Computed values

crystal	case	functional	shortest bond of Er (at its best place at the wall) [Å]	Bader charge of Er (at its best place at the wall) [e]	shortest bond of Er (in its preferred domain) [Å]	Bader charge of Er (in its preferred domain) [e]
Er_Al at the 180° domain wall parallel to (10-10) in hexagonal wurtzite AlN	inversion domain boundary of zigzag IDB* type, charge state 0, wall area per defect 93 Å²	r2SCAN+rVV10	2.13	1.90	2.14	1.89